| Crystal | Symmetry | Method | Remark | ΔEf [eV/atom] |
|---|---|---|---|---|
| MgCd2S3 | I-4m2 | DFT (LDA) | doubtful: it includes the strain energy of another functional's geometry | -0.96 |